DFT results

CCHCHCHCO(ads) → CCHCHCHC(ads) + O(ads) on the Ir(100) surface
functional: harmonic transition-state theory on r2SCAN+rVV10//rev-vdW-DF2
remark: the same calculation in rev-vdW-DF2 missed its lab check on barriers
log10(kf/s⁻¹) at 200 °C: 5.6
log10(kf/s⁻¹) at 300 °C: 6.8
log10(kf/s⁻¹) at 400 °C: 7.7
log10 of the site-normalized backward rate constant in s⁻¹ at unit coverages, 300 °C: 5.2